Computed values

4H-SiC in P63mc, B on Si's site next to a vacancy of Si, on the hexagonal site of Si and the hexagonal site of Si, net spin 3 μB at charge -2 and 2 μB at charge -3, in a metastable form at charge -3; DD-r²SCAN (remark: the spin is unsure; the pair isn't bound at some charges); transition level above valence band (-2/-3): 2.88 eV; transition level below conduction band (-2/-3): 0.62 eV
monoclinic hafnia in P2<sub>1</sub>/c, P<sub>i</sub> defect; G0W0@r²SCAN + r²SCAN relaxation energies (remark: a lower state may be missing; an unsure finite-size correction; the host's gap may be too narrow; not converged with the cell's size; not checked against measurements); transition level above valence band (+5/+3): 1.69 eV
hexagonal lanthana in P-3m1, B<sub>O</sub> defect, on the 1a site with 6 La + 6 O neighbours at a mean 2.94 Å; r²SCAN with HSE06 band edges (remark: r2SCAN misplaces the host's 4f levels; a charge may not be stable; the host's gap may be too narrow); transition level above valence band (+1/0): 3.68 eV; transition level below conduction band (+1/0): 1.60 eV; transition level above valence band (0/-1): 3.75 eV; transition level below conduction band (0/-1): 1.54 eV
Sn_Mo in free-standing monolayer 2H-MoS<sub>2</sub>; r²SCAN+rVV10 (remark: such values missed their lab check); transition level above valence band (+1/0): 0.16 eV; transition level below conduction band (+1/0): 1.60 eV; transition level relative to the vacuum level (+1/0): -6.00 eV; transition level above valence band (0/-1): 1.02 eV; transition level below conduction band (0/-1): 0.75 eV; transition level relative to the vacuum level (0/-1): -5.14 eV
OH on S's site in free-standing monolayer 1T-SnS2; rev-vdW-DF2 (remark: a shallow level, mostly set by the cell's size; depends on the cell's size; such values missed their lab check); transition level above valence band (+1/0): 1.10 eV; transition level below conduction band (+1/0): 0.38 eV; transition level relative to the vacuum level (+1/0): -5.84 eV
Si (silicon), Cd<sub>i</sub> defect, net spin 1 μB at charge +1 and 0 μB at charge 0, in a metastable form at charge +1; r²SCAN (remark: one charge is never the lowest (negative U); one charge would lose its carrier to a band; this method missed its lab check); transition level above valence band (+1/0): -0.13 eV; transition level below conduction band (+1/0): 0.91 eV
ordered Hf<sub>0.5</sub>Zr<sub>0.5</sub>O<sub>2</sub> in Pc, N<sub>O</sub>-Mg<sub>Hf</sub> complex, an ordered alloy, in its lowest form at each charge; HSE06 (remark: not checked against measurements); transition level above valence band (+3/+2): 1.35 eV; pressure coefficient of the transition level's height above the valence band (+3/+2): -24 meV/GPa; pressure coefficient of the transition level's depth below the conduction band (+3/+2): 34 meV/GPa
polar orthorhombic zirconium dioxide, W<sub>Zr</sub> defect; HSE06 (remark: spin-orbit coupling matters here, and is left out; less sure for a partly filled d or f shell; a charge may not be stable; the carriers may be the host's own; the host's gap may be too narrow); transition level above valence band (-3/-4): 5.38 eV; transition level below conduction band (-3/-4): 0.15 eV
β-silicon nitride, V<sub>N</sub>-P<sub>Si</sub> complex, in its lowest form at each charge; r²SCAN (remark: its two charges lie on unlike sites or axes; not checked against measurements); transition level above valence band (0/-3): 3.46 eV; pressure coefficient of the transition level's height above the valence band (0/-3): 26 meV/GPa; pressure coefficient of the transition level's depth below the conduction band (0/-3): -12 meV/GPa
ZnInGaO<sub>4</sub> (indium gallium zinc oxide) in R3m, P<sub>O</sub> defect, on the 3a site with 3 Ga neighbours at a mean 1.91 Å; HSE06 (remark: a lower state may be missing; an unsure finite-size correction; the host's gap may be too narrow; not checked against measurements); transition level above valence band (+5/+3): 1.90 eV; transition level below conduction band (+5/+3): 1.14 eV
Pb2ZrTiO6 in R3m, interstitial Mo; DD-RSH-CAM (remark: a lower state may be missing; less sure for a partly filled d or f shell; this method missed its lab check); transition level above valence band (+1/0): 3.52 eV; transition level below conduction band (+1/0): 0.87 eV
alpha-aluminum oxide, Fe<sub>i</sub> defect; r²SCAN with HSE06 band edges (remark: a lower state may be missing; less sure for a partly filled d or f shell; an unsure finite-size correction; the host's gap may be too narrow); transition level above valence band (+3/+2): 2.09 eV; transition level below conduction band (+3/+2): 6.02 eV
diamond-cubic Ge in Fd-3m, interstitial Al; DD-RSH-CAM + a hydrogenic model with r²SCAN's band mass (remark: an unsure finite-size correction; a lower state may be missing; spin-orbit coupling matters here, and is left out; too shallow, from the light mass at Γ; this method missed its lab check); transition level above valence band (+1/0): 0.71 eV; transition level below conduction band (+1/0): 0.00 eV
Cr on W's site beside an adatom of H in free-standing monolayer 2H-WSe2; r²SCAN+rVV10 with spin–orbit coupling (remark: the same atoms are lower as another defect; such values missed their lab check); transition level above valence band (-1/-2): 2.03 eV; transition level below conduction band (-1/-2): -0.61 eV; transition level relative to the vacuum level (-1/-2): -3.06 eV
Ag adsorbed on free-standing single-layer 2H-MoSe<sub>2</sub>; r²SCAN+rVV10 with spin–orbit coupling (remark: such values missed their lab check); transition level above valence band (+1/0): 0.61 eV; transition level below conduction band (+1/0): 0.85 eV; transition level relative to the vacuum level (+1/0): -4.87 eV; transition level above valence band (0/-1): 1.70 eV; transition level below conduction band (0/-1): -0.24 eV; transition level relative to the vacuum level (0/-1): -3.78 eV
α-gallium(III) oxide, F<sub>i</sub> defect; DD-RSH-CAM (remark: a lower state may be missing; the host's gap may be too wide; this method missed its lab check); transition level above valence band (+3/+1): 1.83 eV; transition level below conduction band (+3/+1): 4.07 eV; transition level above valence band (+1/-1): 3.56 eV; transition level below conduction band (+1/-1): 2.34 eV
cross-layer V_S–W_S complex in freestanding single-layer 2H-WS<sub>2</sub>; rev-vdW-DF2 (remark: such values missed their lab check); transition level above valence band (+1/0): 0.31 eV; transition level below conduction band (+1/0): 1.55 eV; transition level relative to the vacuum level (+1/0): -5.62 eV; transition level above valence band (0/-1): 1.77 eV; transition level below conduction band (0/-1): 0.09 eV; transition level relative to the vacuum level (0/-1): -4.16 eV
ZnTe (zinc telluride), N<sub>i</sub> defect; r²SCAN+rVV10 with HSE06 band edges (remark: a lower state may be missing; spin-orbit coupling matters here, and is left out); transition level above valence band (+1/0): 0.35 eV; transition level below conduction band (+1/0): 1.98 eV; transition level above valence band (0/-1): 1.03 eV; transition level below conduction band (0/-1): 1.29 eV
diamond (carbon), Ru<sub>C</sub> defect, net spin 1 μB at charge +1 and 0 μB at charge 0; DD-r²SCAN; transition level above valence band (+1/0): 0.23 eV; transition level below conduction band (+1/0): 5.36 eV
GaN (gallium(III) nitride), Mn<sub>Ga</sub> defect; DD-RSH-CAM (remark: less sure for a partly filled d or f shell; this method missed its lab check); transition level above valence band (+1/0): 0.76 eV; transition level below conduction band (+1/0): 2.87 eV; transition level above valence band (0/-1): 1.59 eV; transition level below conduction band (0/-1): 2.05 eV; vs measured: GaN (P63mc): defect level above the valence band 1.8 eV (for Mn, acceptor ionization energy), defect level below the conduction band 1.9 eV (film, for Mn, acceptor, optical threshold, approximate, optical absorption)
MgAl2O4 spinel in Fd-3m, interstitial Cr; DD-RSH-CAM (remark: a lower state may be missing; less sure for a partly filled d or f shell; a charge may not be stable; the host's gap may be too wide; this method missed its lab check); transition level above valence band (+1/0): 8.38 eV; transition level below conduction band (+1/0): 0.85 eV; transition level above valence band (0/-1): 8.50 eV; transition level below conduction band (0/-1): 0.73 eV